Calculated properties

The reaction Al* + 3 F* + en(g) → Al vacancy + AlF3(en)(g) (en = ethylenediamine) at a top Al atom (originally bonded to 3 F and 3 O) on surface-fluorinated α-Al2O3(0001), 10.2 F nm⁻² (in a rebuilt form of the surface, 1.37 nm² cell) was studied in rev-vdW-DF2//r²SCAN+rVV10 (remark: not checked against measurements; the surface has many rebuilt forms, and lower ones may exist), where its energy of the overall reaction per atom removed equals 2.13 eV. Within ωB97X-D3(BJ), the reactant complex of the gas-phase ligand exchange Ir(Me-amd)(CO)2 + AlCl3 → IrCl(CO)2 + Al(Me-amd)Cl2 (singlet; Me-amd: N,N'-dimethylacetamidinate) is found to have an Ir–N separation for the bond that undergoes scission in the reaction of 2.09 Å, an Ir-N MBO (bond broken on reaction) of 0.89, an Al–Cl separation for the bond that undergoes scission in the reaction of 2.12 Å, an Al-Cl MBO (bond broken on reaction) of 1.10, an Ir–Cl distance (bond formed in the reaction) of 3.50 Å and a Mayer bond order of the Ir–Cl bond formed in the reaction of 0.05. Within HSE, the magnesium-aluminum pair (Mg_Ga–Al_Ga) in β-gallium oxide [C2/m] (charge 0, spin 1/2, on the Ga site with 6 O at a mean 2.00 Å and the Ga site with 6 O at a mean 2.00 Å, about C1 symmetry, nucleus: Ga with 4 O at 1.81 to 1.93 Å, 1.93 Å from the atom with the most spin) (remark: the isotropic part lacks core polarization) is found to have a gallium-69 hyperfine parameter along the principal axis of weakest coupling of -68.7 MHz, a gallium-69 hyperfine parameter along the principal axis of second-strongest coupling of -73.3 MHz and a gallium-69 hyperfine parameter along the principal axis of strongest coupling of -76.7 MHz. Within RPBE on r²SCAN+rVV10 geometries, a (100)-oriented tetragonal HfO2 film (P42/nmc) sandwiched between short-circuited nitrogen-terminated TiN(111) electrodes (8 cation planes thick, clamped to the polar phase's lattice, pseudocubic indices, fourfold axis in the plane along the polar phase's long axis, rock-salt TiN strained to fit the film, abrupt single-domain model) (remark: not checked against measurements; an electrode reconstructed; an electrode reconstructed in the reference capacitor) is found to have an excess energy over the otherwise identical capacitor with a polar film of -7 meV per formula unit and an energy relative to the polar capacitor attributable to the two interfaces plus the field of -0.89 J m⁻².